HSE06 hybrid DFT predicts that hexagonal PuH3 (space group P63/mmc) has a calculated Eg (direct) of 1.08 eV.